First-principles data

Formula, Space group, Case, Functional, Lowest q = 0 optical phonon frequency ν_opt (minus sign if imaginary) [cm⁻¹]
ZrSc₇Bi₄, "I-42m, tetragonal", -, r²SCAN, 62.67
Hg3Cd5S5Se3, P3m1, on the lattice of Hg3Zn5S5Se3, r²SCAN, -28.02